Crystal; Symmetry; System; Method; Remark; Result
CrGaB₂O₆; R3̄; neutral missing B atom, cell size N_atoms = 40; mBEEF; -; "total spin magnetic moment of the cell 9 μ_B; highest spin magnetic moment among all atomic sites 2.927 μ_B"
θ-alumina; -; substitutional Re impurity at the Al site (4-fold site), 1 out of 12; OFR2; -; "total spin magnetic moment of the cell 2 μ_B; highest spin magnetic moment among all atomic sites 1.676 μ_B"
Zn₂Cr₃AlSe₈; R3̄m; neutral missing Zn atom, cell size N_atoms = 28; DFT-PBEsol; doubtful: the moment doesn't fit the electron count, so bands are partly filled on this k-mesh; "total spin magnetic moment of the cell 16.2 μ_B; highest spin magnetic moment among all atomic sites 2.805 μ_B"
ordered Zr₀.₇₅Ti₀.₂₅Se₂; R3̄m; substitutional vanadium impurity at the Zr site, 1 out of 6; r2SCAN+D3(BJ); doubtful: the moment doesn't fit the electron count, so bands are partly filled on this k-mesh; "total spin magnetic moment of the cell 1.202 μ_B; highest spin magnetic moment among all atomic sites 1.465 μ_B"
Ti2GaN; P63/mmc; V substituting for Ga, 1 in 8; DFT-HSE06; -; "total spin magnetic moment of the cell 2.865 μ_B; highest spin magnetic moment among all atomic sites 2.393 μ_B"
CrSCl; Pmmn; neutral S-on-Cl antisite, 24-atom cell; vdW-DF2; -; "total spin magnetic moment of the cell 23 μ_B; highest spin magnetic moment among all atomic sites 2.877 μ_B"
Ca₂PtO₄; Pbam; substitutional N impurity at the O site (next to 2 Pt), 1 out of 16; GAM; -; "total spin magnetic moment of the cell 0.999 μ_B; highest spin magnetic moment among all atomic sites 0.481 μ_B"
InGa₆P₃As₄; R3m; substitutional Ge impurity at the Ga site (site 1 of 6), 1 out of 18; DFT (LDA); doubtful; "total spin magnetic moment of the cell 0.223 μ_B; highest spin magnetic moment among all atomic sites 0.040 μ_B"
zinc selenite; Pnma; substitutional Ag impurity at the Zn site, 1 out of 8; BLYP; -; "total spin magnetic moment of the cell 1 μ_B; highest spin magnetic moment among all atomic sites 0.388 μ_B"
K₇TaAs₄; Pmn2₁; neutral missing As atom (8-fold site), cell size N_atoms = 24; DFT-r2SCAN; -; "total spin magnetic moment of the cell 1 μ_B; highest spin magnetic moment among all atomic sites 0.276 μ_B"
Na₂SiTeO₆; R3; neutral Si-on-Te antisite defect, cell size N_atoms = 40; PBEsol+D3(BJ); -; "total spin magnetic moment of the cell 2 μ_B; highest spin magnetic moment among all atomic sites 0.430 μ_B"
Cs₃YF₆; P1̄; neutral missing F atom (site 3 of 3), cell size N_atoms = 30; DFT-PBEsol; -; total spin magnetic moment of the cell 1 μ_B
benitoite-type BaSi₄O₉; -; substitutional Re impurity at the Si site (4-fold site), 1 out of 8; DFT-r2SCAN; -; "total spin magnetic moment of the cell 1 μ_B; highest spin magnetic moment among all atomic sites 0.513 μ_B"
rhombohedral BiFeO3; R3c; P substituting for Bi, 1 in 8; PBEsol+U; -; "total spin magnetic moment of the cell 0.000 μ_B; highest spin magnetic moment among all atomic sites 4.190 μ_B"
tristrontium silicate; P4/ncc; substitutional H impurity at the O site (5-fold site), 1 out of 20; DFT (LDA); doubtful: the moment doesn't fit the electron count, so bands are partly filled on this k-mesh; "total spin magnetic moment of the cell 0.773 μ_B; highest spin magnetic moment among all atomic sites 0.048 μ_B"
Ru₃Co₆Cu₅; P3m1; substitutional Ag impurity at the Ru site (site 2 of 3), 16.7% Ag-doped; DFT-PBEsol; doubtful: the cells may be in different spin or electronic states, so their differences needn't come from the stated change; total spin magnetic moment of the cell 14.82 μ_B
MnPdNiAu; I4̄m2; substitutional Ga impurity at the Ni site, 1 out of 8; DFT-r2SCAN; doubtful: a reported test of magnetic order or of stability may not show what is said of it; total spin magnetic moment of the cell 0.831 μ_B
Ag₃CuCo₂Sn₂; R3̄m; neutral missing Sn atom, cell size N_atoms = 32; DFT-HSE06; doubtful; total spin magnetic moment of the cell 14.92 μ_B
ordered GaTe₀.₅Se₀.₅; P1̄; substitutional Cd impurity at the Ga site (site 3 of 4), 1 out of 16; HSE06+D3(BJ); doubtful; "total spin magnetic moment of the cell 0.500 μ_B; highest spin magnetic moment among all atomic sites 0.064 μ_B"
perovskite RbUO₃; -; substitutional Cs impurity at the Rb site, 1 out of 8; DFT-r2SCAN; -; "total spin magnetic moment of the cell 8 μ_B; highest spin magnetic moment among all atomic sites 1.087 μ_B"
wolframite-type indium vanadate; -; substitutional Sc impurity at the vanadium site, 1 out of 4; rev-vdW-DF2+U; -; "total spin magnetic moment of the cell 0.000 μ_B; highest spin magnetic moment among all atomic sites 0.000 μ_B"
MgZn2WN4; I-42m; Au substituting for Mg, 1 in 5; PBEsol+U; -; "total spin magnetic moment of the cell 0.998 μ_B; highest spin magnetic moment among all atomic sites 0.301 μ_B"
LN-type zinc metatitanate; -; substitutional Mg impurity at the Ti site, 25% Mg-doped; vdW-DF-C09; -; "total spin magnetic moment of the cell 1.999 μ_B; highest spin magnetic moment among all atomic sites 0.371 μ_B"
La₅YO₉; P31m; substitutional Sr impurity at the La site (7-fold site), 1 out of 10; DFT-r2SCAN; -; "total spin magnetic moment of the cell 1.004 μ_B; highest spin magnetic moment among all atomic sites 0.098 μ_B"